Simulation summary

Formula & System & Method & Result \\
\hline
gaseous Al(MeCp)Me & name: methyl(methylcyclopentadienyl)aluminium & ωB97M-V//ωB97X-D3(BJ) & contribution of aluminum 3s atomic orbitals to the molecular orbital holding the excess electron in the rearranged anion 44 %; contribution of aluminum 3p atomic orbitals to the molecular orbital holding the excess electron in the rearranged anion 29 %; contribution of carbon 2p atomic orbitals to the molecular orbital holding the excess electron in the rearranged anion 16 %; fraction of the rearranged anion's excess-electron orbital lying outside the occupied free-atom shells 5 %; √⟨r²⟩ for the orbital holding the added electron in the rearranged anion 2.1 Å \\
gaseous AlCpCl2 & name: dichloro(cyclopentadienyl)aluminium & ωB97M-V//ωB97X-D3(BJ) & contribution of aluminum 3s atomic orbitals to the molecular orbital holding the excess electron in the rearranged anion 37 %; contribution of aluminum 3p atomic orbitals to the molecular orbital holding the excess electron in the rearranged anion 32 %; contribution of chlorine 3p atomic orbitals to the molecular orbital holding the excess electron in the rearranged anion 15 %; contribution of carbon 2p atomic orbitals to the molecular orbital holding the excess electron in the rearranged anion 7 %; fraction of the rearranged anion's excess-electron orbital lying outside the occupied free-atom shells 8 %; √⟨r²⟩ for the orbital holding the added electron in the rearranged anion 2.0 Å \\
gaseous AlMe(O2CH) & name: (formato)(methyl)aluminium & ωB97M-V//ωB97X-D3(BJ) & contribution of aluminum 3s atomic orbitals to the molecular orbital holding the excess electron in the rearranged anion 40 %; contribution of aluminum 3p atomic orbitals to the molecular orbital holding the excess electron in the rearranged anion 30 %; contribution of carbon 2p atomic orbitals to the molecular orbital holding the excess electron in the rearranged anion 12 %; contribution of oxygen 2p atomic orbitals to the molecular orbital holding the excess electron in the rearranged anion 4 %; fraction of the rearranged anion's excess-electron orbital lying outside the occupied free-atom shells 7 %; √⟨r²⟩ for the orbital holding the added electron in the rearranged anion 2.1 Å \\